Calculated properties

1. Li2CdSiSe4 (space group I-4), -2.4% uniaxial strain parallel to [100]: PET-OMat-S (machine-learned potential) lowest optical-branch frequency at the BZ center (negative for an imaginary mode) 57.21 cm^-1
2. Mg2CuAl (space group Amm2): PET-OMAD-S (machine-learned potential) lowest optical-branch frequency at the BZ center (negative for an imaginary mode) 100.3 cm^-1
3. YSi2TaO8 (space group I-4): GGA-PBEsol lowest optical-branch frequency at the BZ center (negative for an imaginary mode) 166.5 cm^-1, average high-frequency dielectric constant 4.571, average κ_L at 300 K 9.743 W m-1 K-1, κ_ph(300 K) perpendicular to the c axis 11.15 W m-1 K-1, lattice contribution to the c-axis thermal conductivity at 300 K 6.924 W m-1 K-1, mean phonon thermal conductivity κ_ph at 300 K, excluding phonon-isotope scattering 9.753 W m-1 K-1
4. ZnAlAsSe (space group R3m): PBEsol+D3 lowest optical-branch frequency at the BZ center (negative for an imaginary mode) 58.64 cm^-1